{"formula": "Zr2PtAl3", "sg": "P3m1, #156", "case": "lattice fixed to that of Ti2PtAl3", "xc": "r2SCAN+SOC", "average DOS within approximately ±0.2 eV of the Fermi level [states/eV per atom]": 0.706}
{"formula": "In3Ga2AlP6", "sg": "C222, #21", "xc": "WC", "calculated minimum direct band gap [eV]": 1.195}
{"formula": "CaMg2Al2N4", "sg": "Cm, #8", "xc": "GGA-PBEsol", "lowest ω_opt(Γ) (< 0 if imaginary) [cm⁻¹]": 123.1, "relative permittivity ε_r (electronic contribution, averaged over directions)": 5.290, "polarization-averaged long-wavelength refractive index": 2.300}
{"formula": "Ti2CuAl3", "sg": "P3m1, #156", "xc": "HSE", "mean atomic volume [Å^3/atom]": 15.9}
{"formula": "CsRbV2N4", "sg": "F-43m, #216", "case": "uniaxial strain ∥ [110]: -1%", "xc": "PET-OMAD-S (machine-learned potential)", "E_strain [meV atom⁻¹]": 0.572, "uniaxial stress σ (positive in tension) [GPa]": -1.061}
{"formula": "MoAs", "sg": "P4/nmm, #129", "case": "lattice fixed to that of MoSi", "xc": "GGA-PBEsol", "calculated energy band gap [eV]": 0.00}
{"formula": "InBN2", "sg": "P-4m2", "xc": "GGA-PBEsol", "mean atomic volume [Å^3/atom]": 9.9}
{"formula": "Ba2MgS3", "sg": "Immm, #71", "xc": "v2-sregTM", "directionally averaged hole effective mass (harmonic mean) [m_e]": 0.698}
{"formula": "CdPb5Se3Te3", "sg": "P3m1", "xc": "GGA-PBEsol", "lowest ω_opt(Γ) (< 0 if imaginary) [cm⁻¹]": 17.08}
{"formula": "HgO2", "sg": "Pa-3, #205", "xc": "MACE-MPA-0 (machine-learned potential)", "remark": "without LO-TO splitting", "maximum zone-center phonon frequency (no LO-TO splitting) [cm⁻¹]": 753}
{"formula": "SrMgO2", "sg": "P4/mmm", "xc": "GGA-PBEsol", "directionally averaged hole effective mass (harmonic mean) [m_e]": 1.027, "G_H [GPa]": 73.64, "polycrystalline Young's modulus (Hill) [GPa]": 181.2, "second-order elastic constant C11 [GPa]": 202.9, "second-order elastic constant C12 [GPa]": 71.56}
{"formula": "PdPtSi2", "sg": "Pmc2_1, #26", "xc": "GGA-PBEsol", "formation energy from the elements [eV/atom]": -0.68}